Simulation summary

Formula	Symmetry	System	Theory	Calculated electronic band gap [eV]
tetragonal ZnBeGe₂As₄	I-4	-	MN12-SX	1.01
rhombohedral SnPb₃O₆	R-3	at p = 1.5 GPa	PBEsol0	2.60